DFT results

SnS2 (space group I41/amd), Cl substituting for S, 1 in 16
functional: DFT-PBEsol
lattice constant a: 7.346 Å
lattice constant c: 10.32 Å
mean distance from the doped site to its 3 nearest neighbours: 2.762 Å
change in volume per atom: 0.340 %

Ga<sub>3</sub>Ir<sub>2</sub>NiTi<sub>3</sub> (space group #189)
functional: DFT-r2SCAN
lattice constant a: 7.102 Å
lattice constant c: 2.995 Å
density: 10.10 g/cm³
mean distance to the nearest neighbour: 2.553 Å
shortest distance between two atoms: 2.431 Å

SSeSn<sub>4</sub>Te<sub>2</sub> (space group #99)
functional: DFT-PBEsol
lattice constant a: 4.314 Å
lattice constant c: 12.11 Å
density: 6.195 g/cm³
mean distance to the nearest neighbour: 2.907 Å
mean distance from Sn to its 6 nearest neighbours: 3.046 Å

Ca4PAsBr2 (space group P2/m, no. 10), Se at the Br position (site 2 of 2), 1 out of 8
functional: DFT-r2SCAN
lattice constant a: 7.423 Å
lattice constant b: 4.201 Å
lattice constant c: 7.459 Å
mean distance from the doped site to its 6 nearest neighbours: 3.035 Å
change in volume per atom: -1.164 %

Au<sub>2</sub>YZn<sub>5</sub> (space group #12)
functional: DFT-PBEsol
lattice constant a: 10.73 Å
lattice constant b: 7.536 Å
lattice constant c: 3.625 Å
density: 9.741 g/cm³
mean distance to the nearest neighbour: 2.627 Å
mean distance from Au to its 7 nearest neighbours: 2.635 Å

Hg2ZnSTe2 (space group Cm), As substituting for Te (site 2 of 4), 8.33% As
functional: DFT-r2SCAN
lattice constant a: 14.60 Å
lattice constant b: 4.346 Å
lattice constant c: 12.34 Å
mean distance from the doped site to its 4 nearest neighbours: 2.533 Å
change in volume per atom: -1.625 %

Bi<sub>2</sub>RhTi<sub>4</sub> (space group #15)
functional: DFT-r2SCAN
lattice constant a: 11.72 Å
lattice constant b: 10.58 Å
lattice constant c: 5.049 Å

NbTa<sub>11</sub> (space group #65), lead on the tantalum site (site 2 of 5), with 3.03% lead
functional: DFT-r2SCAN
lattice constant a: 4.688 Å
lattice constant b: 14.05 Å
lattice constant c: 6.633 Å
mean distance from the doped site to its 8 nearest neighbours: 2.997 Å
change in volume per atom: 0.848 %

CNNb<sub>2</sub> (space group #187)
functional: DFT-r2SCAN
lattice constant a: 3.037 Å
lattice constant c: 10.95 Å
density: 8.047 g/cm³
mean distance to the nearest neighbour: 2.196 Å
shortest distance between two atoms: 2.178 Å

BiO<sub>4</sub>Pd<sub>2</sub> (space group #2), lead on the bismuth site, site fraction 1/4
functional: DFT-r2SCAN
lattice constant a: 5.671 Å
lattice constant b: 6.044 Å
lattice constant c: 6.490 Å
mean distance from the doped site to its 7 nearest neighbours: 2.563 Å
change in volume per atom: -0.008 %

A15 SnTa<sub>3</sub>
functional: DFT-r2SCAN
lattice constant a: 5.293 Å
experiment: a = 5.277 Å (A15, low state of order)

SrAg2Al2 (space group Cmme), Sn substituting for Al (4-fold site), 1 in 12
functional: DFT-r2SCAN
lattice constant a: 6.352 Å
lattice constant b: 6.349 Å
lattice constant c: 11.04 Å
mean distance from the doped site to its 4 nearest neighbours: 2.801 Å
change in volume per atom: 1.246 %

Nb5Te4 (space group I4/m), Al substituting for Nb (7-fold site), 6.67% Al
functional: DFT-r2SCAN
remark: doubtful: the cells may differ in a second way, such as a distortion that only some of them made, so their differences needn't come from the stated change
lattice constant a: 10.19 Å
lattice constant c: 4.116 Å
mean distance from the doped site to its 7 nearest neighbours: 2.859 Å
change in volume per atom: 6.590 %

NaCu4S4 (space group P-3m1), Cl substituting for S (next to 3 Cu and 1 S), 25% Cl
functional: DFT-r2SCAN
lattice constant a: 3.717 Å
lattice constant c: 13.99 Å
mean distance from the doped site to its 4 nearest neighbours: 2.635 Å
change in volume per atom: 11.42 %

4H(b)-Se<sub>2</sub>Ta, iron on the tantalum site (site 2 of 2), site fraction 1/12
functional: r2SCAN+rVV10
lattice constant a: 3.451 Å
lattice constant c: 25.36 Å
mean distance from the doped site to its 6 nearest neighbours: 2.470 Å
change in volume per atom: -0.694 %

CoMo<sub>2</sub>RuTa<sub>4</sub> (space group #166)
functional: DFT-r2SCAN
lattice constant a: 4.477 Å
lattice constant c: 21.94 Å

YNiGa (space group Pnma)
functional: DFT-r2SCAN
lattice constant a: 6.913 Å
lattice constant b: 4.294 Å
lattice constant c: 7.205 Å
density: 6.749 g/cm³
mean distance to the nearest neighbour: 2.602 Å
shortest distance between two atoms: 2.481 Å

Ca3Ag7Zn2 (space group C2/m)
functional: DFT-r2SCAN
lattice constant a: 9.786 Å
lattice constant b: 5.650 Å
lattice constant c: 9.528 Å

2H delafossite AlCuO<sub>2</sub>, silver on the copper site, site fraction 1/8
functional: DFT-r2SCAN
lattice constant a: 2.847 Å
lattice constant c: 11.43 Å
mean distance from the doped site to its 2 nearest neighbours: 2.020 Å
change in volume per atom: 1.350 %

AsCaMg<sub>2</sub>Sb (space group #156)
functional: DFT-HSE06
lattice constant a: 4.506 Å
lattice constant c: 7.350 Å
density: 3.667 g/cm³
mean distance to the nearest neighbour: 2.809 Å
mean distance from Sb to its 4 nearest neighbours: 2.821 Å

Au<sub>3</sub>In<sub>2</sub>Pd<sub>2</sub>, (100) thin film, approximately 9 Å thick, indexed in the unit cell of the ordered structure
functional: DFT-PBEsol
lattice constant a: 4.134 Å
lattice constant b: 6.750 Å
mean distance to the nearest neighbour: 2.723 Å
height between the outermost atoms: 7.463 Å

MoTi<sub>5</sub> (space group #2)
functional: DFT-r2SCAN
lattice constant a: 2.871 Å
lattice constant b: 5.425 Å
lattice constant c: 6.925 Å
density: 5.523 g/cm³
mean distance to the nearest neighbour: 2.636 Å
shortest distance between two atoms: 2.599 Å

AgGaS<sub>2</sub> (space group #43)
functional: DFT-HSE06
lattice constant a: 8.150 Å
lattice constant b: 8.152 Å
lattice constant c: 10.46 Å
density: 4.620 g/cm³
mean distance to the nearest neighbour: 2.359 Å
mean distance from Ga to its 4 nearest neighbours: 2.289 Å
experiment: AgGaS2 (chalcopyrite, I-42d): density 4.72 g/cm³ (X-ray)

MgY2S3 (space group P-3m1)
functional: DFT-PBEsol
lattice constant a: 3.782 Å
lattice constant c: 9.460 Å
density: 4.227 g/cm³
mean distance to the nearest neighbour: 2.639 Å
shortest distance between two atoms: 2.619 Å

ε-Fe, substitutional chromium impurity, site fraction 1/36
functional: DFT-PBEsol
remark: doubtful
lattice constant a: 2.431 Å
lattice constant c: 3.854 Å
mean distance from the doped site to its 12 nearest neighbours: 2.417 Å
change in volume per atom: 0.526 %

As<sub>2</sub>CaIn<sub>2</sub>O<sub>7</sub> (space group #155)
functional: DFT-HSE06
lattice constant a: 5.405 Å
lattice constant c: 25.23 Å

Cd<sub>3</sub>MgS<sub>3</sub>Te (space group #8), arsenic on the tellurium site (next to 3 Cd and 1 Mg), site fraction 1/4
functional: DFT-r2SCAN
lattice constant a: 27.91 Å
lattice constant b: 4.155 Å
lattice constant c: 7.353 Å
mean distance from the doped site to its 4 nearest neighbours: 2.586 Å
change in volume per atom: -1.671 %

TiTa6Nb2 (space group P-3m1), Hf substituting for Nb, 1 in 8
functional: DFT-r2SCAN
lattice constant a: 4.659 Å
lattice constant c: 8.624 Å
mean distance from the doped site to its 8 nearest neighbours: 2.921 Å
change in volume per atom: 0.564 %

O<sub>7</sub>Sc<sub>2</sub>V<sub>2</sub> (space group #12), manganese on the scandium site, site fraction 1/6
functional: DFT-r2SCAN
lattice constant a: 6.249 Å
lattice constant b: 8.903 Å
lattice constant c: 5.079 Å
mean distance from the doped site to its 6 nearest neighbours: 2.129 Å
change in volume per atom: -0.502 %

1T-S<sub>2</sub>Ti
functional: r2SCAN+D3(BJ)
lattice constant a: 3.401 Å
lattice constant c: 5.704 Å
experiment: a = 3.41, c = 5.702 Å (298 K, powder X-ray diffraction)

rock-salt MgSe (space group #225), lutetium on the magnesium site, site fraction 1/27
functional: DFT-r2SCAN
lattice constant a: 5.494 Å
mean distance from the doped site to its 6 nearest neighbours: 2.777 Å
change in volume per atom: 1.142 %

Li<sub>2</sub>O<sub>4</sub>PbRb<sub>2</sub> (space group #12)
functional: DFT-r2SCAN
lattice constant a: 12.33 Å
lattice constant b: 3.431 Å
lattice constant c: 6.503 Å
density: 5.827 g/cm³
mean distance to the nearest neighbour: 2.199 Å
β of the conventional cell: 109.2 °